Simulation summary

monoclinic O₃W (P2₁/m) by rev-vdW-DF2 => mean electron mass 0.30 electron masses [experiment: O3W (P21/c): electron mass 0.9 m_e (298 K, approximate value)]
orthorhombic Ga₂O₄Zn (Imma), V_Ga⁰ (4-fold site), relative to the pure elements, supercell of 28 atoms by HSE (remark: doubtful: it includes the strain energy of another functional's geometry) => defect formation energy 9.8 eV